formula & system & functional & remark & result \\
\hline
Ru(0001), with a quarter layer of O in hcp hollows (2×2) & C atom (in C6H6, which has no bond to the surface; bonded to H and 2 C; one of 6 alike) of reacted Mo(C6H6)2 (split into C6H6Mo (on O and Ru) and C6H6 (with no bond to the surface)), coverage 0.99 per nm² & RPBE ΔSCF on r²SCAN+rVV10 geometries & its lab check passed, but had no case like this; other products may be lower; a charge-transfer final state, so the main line may lie higher & binding energy E$_{b}$ of the carbon 1s level with respect to the Fermi energy after calibration to one experimental line 284.37 eV \\
bare AlN(10-10) surface & C atom (in CH3; bonded to 3 H, and to Al of the surface) of reacted SiHMe3 (split into C2H7Si (on Al and N) and CH3 (on Al)), at a coverage of 1.08/nm² & HSE06 ΔSCF on r²SCAN+rVV10 geometries & its lab check passed, but had no case like this; other products may be lower & C 1s BE (vs. E$_{vac}$ of the adsorbate-free surface, one-point calibration to experiment) 287.97 eV \\
CH$_{3}$-functionalized a-SiO$_{2}$ with 4.1 Si-CH$_{3}$ sites per nm² & C atom (in C2H5; bonded to 2 H and C, and to Si of the surface) of reacted AlEt3 (split into C4H10Al (on O) and C2H5 (on Si)), at a coverage of 0.69/nm² & PBEsol ΔSCF on r²SCAN+rVV10 geometries & its lab check passed, but had no case like this; one small patch, and a learned potential made the glass; other products may be lower & C 1s BE (vs. E$_{vac}$ of the adsorbate-free surface, one-point calibration to experiment) 289.45 eV \\
gaseous benzotriazole & C atom (bonded to H and 2 C; C-C 1.38 to 1.41 Å; the lower in binding energy of 2 such), in the isolated-molecule limit & r²SCAN ΔSCF on r²SCAN+rVV10 geometries & - & C 1s CEBE (vs. vacuum, calibrated to one measured line) 290.48 eV; C 1s core-level shift with respect to C bound to 4 H atoms in gaseous CH$_{4}$ -0.36 eV; initial-state component of the C 1s binding energy shift with respect to C coordinated by 4 H atoms in gaseous CH$_{4}$ 1.08 eV; screening contribution to the C 1s binding energy shift with respect to C bound to 4 H atoms in gaseous CH$_{4}$ -1.44 eV \\